Formula; Symmetry; Case; Functional; Remark; Principal component of A(¹⁷⁷Hf) with the smallest absolute value [MHz]; ¹⁷⁷Hf HFC principal value Aii (second largest in magnitude) [MHz]; Principal component of A(¹⁷⁷Hf) with the largest absolute value [MHz]
monoclinic hafnium oxide; P2₁/c, no. 14; iridium dopant on a hafnium site (Ir_Hf), charge 0, spin 1/2, about C1 symmetry, nucleus: Hf with 7 O at 2.04 to 2.22 Å, 3.18 Å from the atom with the most spin; HSE06 hybrid DFT; "hardly checked against measurements for such a metal; the isotropic part lacks core polarization"; 18.9; 19.7; 22.5
HfZrO4; Pc; Cr on Hf's site, polar orthorhombic phase, Hf and Zr in alternate (001) planes, charge -1, spin 3/2, about C1 symmetry, nucleus: Hf with 7 O at 2.04 to 2.26 Å, 3.43 Å from the atom with the most spin; HSE06 hybrid DFT; "hardly checked against measurements for such a metal; the isotropic part lacks core polarization"; 1.63; 1.76; 2.22